Calculated properties

Formula, Symmetry, System, Theory, Remark, Result
VPtAl, P6_3/mmc, ferromagnetically ordered, DFT (LDA), -, electronic DOS in a window of about ±0.4 eV centered on the Fermi energy 1.042 states/eV per atom
BaSr2O3, Immm, ordered variant in Imm2, DFT (r2SCAN), -, atomic volume 19 Å³/atom
ScInN2, P3m1, -1.2% uniaxial strain along [0001], DFT (r2SCAN), -, electron effective mass 0.22 m_0
Ni2AgCu2, I4mm, -, PBEsol+DMFT, -, calculated electronic band gap 0.0 eV
Ba2AgNiSb2, P-6m2, -, DFT (PBEsol), -, electronic DOS in a window of about ±0.2 eV centered on the Fermi energy 0.627 states/eV per atom; spin polarization near EF -21.24 %; Voigt–Reuss–Hill shear modulus 24.65 GPa; E_Hill 63.76 GPa; C11 96.09 GPa; C12 51.62 GPa
YWN3, Pmc2_1, -, WC, -, calculated electronic band gap 1.4 eV
Au2Mo2O7, P-1, -, hybrid DFT (HSE06), without LO-TO splitting, maximum zone-center phonon frequency (no LO-TO splitting) 1075 cm^-1
Sc4Ru, I4/m, -, DFT (r2SCAN), -, crystallographic density Dx 4.293 g/cc; avg. NN distance rNN 2.753 Å; lattice parameter along the a axis 8.139 Å; cell parameter along the c axis 3.281 Å; average of the 8 shortest interatomic distances from the Ru site 2.753 Å
rhenium(VI) chloride, P-31m, "biaxial ε∥ = -1%, (0001) plane", TASK, -, magnetization M 0.1 μ_B/atom
Ca2NiGe2, C2/m, -, DFT (r2SCAN), -, formation enthalpy -0.6 eV per atom
Sr2TeCl2, P-3m1, on the lattice of Ca2TeCl2, rev-vdW-DF2, doubtful, mh* (harmonic average over directions) 0.675 m_0
Ti4PbSiN2, P2/m, -, PET-OMAD-S (machine-learned potential), -, formation enthalpy -1.2 eV per atom
BaCuAg2In, I4mm, +3% uniaxial strain along [001], DFT (r2SCAN), -, "electronic DOS in a window of about ±0.2 eV centered on the Fermi energy 0.512 states/eV per atom; strain-induced change in total energy 2.434 meV/atom; σ (uniaxial, tension positive) 0.922 GPa"
CdMgO2, I-42d, -, MS1, doubtful: it includes the strain energy of another functional's geometry, formation enthalpy -1.9 eV per atom
Co2Sn3Pb, Fmm2, -, PET-OMat-S (machine-learned potential), -, formation enthalpy 0.0 eV per atom
Cd3PrBi2, P-3m1, -, DFT (PBEsol), -, electronic DOS in a window of about ±0.2 eV centered on the Fermi energy 1.576 states/eV per atom; spin polarization near EF 77.12 %; largest atomic spin magnetic moment 2.175 μ_B
In3S4, Cmmm, -, r2SCAN-L, -, formation enthalpy -0.7 eV per atom
V2MoSe6, P-6m2, -, r2SCAN+rVV10, -, formation enthalpy -0.8 eV per atom
V4CdO10, C2/m, -, PBE+U, -, formation enthalpy -2.2 eV per atom
C2N2S3, Pnma, -, MS-PBEl, doubtful: it includes the strain energy of another functional's geometry, formation enthalpy 0.5 eV per atom
Y2CuAgSe4, C2/m, ordered C2/m structure with 100% unlike-atom pairs, DFT (r2SCAN), -, atomic volume 25 Å³/atom
FeSnPb, Ima2, -, hybrid DFT (HSE06), -, calculated electronic band gap 0.0 eV
La3SO3, R-3, -, DFT (r2SCAN), -, lattice parameter along the a axis 7.008 Å; cell parameter along the c axis 20.76 Å; crystallographic density Dx 5.604 g/cc; avg. NN distance rNN 2.500 Å
Sr2HfNiO6, Fm-3m, -, MGGAC, -, calculated electronic band gap 1.1 eV